[PBEsol] YInN₂ (110) (space group P4/mmm), t_film = 4.8 Å (remark: doubtful: it includes the strain energy of another functional's geometry): surface energy σ = 0.95 J m⁻²
[PBE] ScGa (110) (space group Pm3̄m), t_film = 4.7 Å: surface energy σ = 1.16 J m⁻²
[PBEsol] LiFeSSe (112̄0) (space group P3m1), t_film = 7.0 Å (remark: doubtful: it includes the strain energy of another functional's geometry): surface energy σ = 0.06 J m⁻²
[rSCAN] ordered Hg₀.₅Zn₀.₅S₀.₅Se₀.₅ (112̄0) (space group P3m1), t_film = 8.0 Å (remark: doubtful: it includes the strain energy of another functional's geometry): surface energy σ = 0.14 J m⁻²
[PBE] chalcopyrite CuInSe₂ (110), t_film = 8.3 Å: surface energy σ = 0.31 J m⁻²
[PBEsol] TiNbB₂ (010) (space group Amm2), t_film = 8.2 Å: surface energy σ = 3.83 J m⁻²
[PBEsol] hexagonal Na₃Bi (0001) (space group P6₃/mmc), t_film = 19.2 Å: surface energy σ = 0.27 J m⁻²
[PET-MAD-S 1.6 (machine-learned potential)] CdS (101̄0) (space group P6₃mc), t_film = 7.3 Å: surface energy σ = 0.47 J m⁻²
[SevenNet-l3i5 (machine-learned potential)] AgCuIn6 (space group C2/m), (110) surface, 7.8 Å film: surface energy σ = 0.30 J m⁻²
[PET-OMat-S (machine-learned potential)] fcc Ti (110), t_film = 10.0 Å: surface energy σ = 1.78 J m⁻²; vs measured: Ti (P63/mmc): mean surface energy 1.7 J/m²
[r2SCAN] Rb₄PdPtC₄ (010) (space group C2/m), t_film = 10.7 Å (remark: doubtful: it includes the strain energy of another functional's geometry): surface energy σ = 0.36 J m⁻²
[PBE+D3(BJ)] AgO (001) (space group P2₁/c), t_film = 10.7 Å (remark: doubtful: it includes the strain energy of another functional's geometry): surface energy σ = 1.10 J m⁻²